DFT results

crystal; method; thermal depth of the first trapped electron [eV]
HfO₂ with an O vacancy on a threefold site next to Sr (Δμ(O) = −1.9 eV); VASP (PBEsol, Makov-Payne); 0.977